First-principles data

Within rev-vdW-DF2, Si/Ti-terminated Ti₅Si₃(0001) with adsorbed SiOCH(CH₃)₂ (remark: the program warned about an electronic state) is found to have a shortest O–Ti bond length between adsorbate and surface of 2.08 Å, a shortest Si–Ti bond length between adsorbate and surface of 2.41 Å, a nearest-neighbour distance from adsorbate Si to surface Si of 2.82 Å, a d(C–C) in the adsorbate of 1.52 Å, a carbon–oxygen bond length in the adsorbate of 1.47 Å and an oxygen–silicon bond length in the adsorbate of 1.74 Å.